* AlGaSc in P4/nmm, tetragonal: MACE-MPA-0 (machine-learned potential) incompressibility 78 GPa
* NiWTa2 in P4/mmm, tetragonal: EAM (force field) incompressibility 179 GPa
* AlIrMoW in Pmmm, orthorhombic: DFT-PBEsol incompressibility 268 GPa
* PbAuNi2 in Fm-3m, cubic: DFT-r2SCAN incompressibility 143 GPa